Sn5S3Se7 in Cm, +1.6% biaxial strain in the (010) plane
functional: PET-OMat-S+D3(BJ) (machine-learned potential)
volume: 25.5 Å³/atom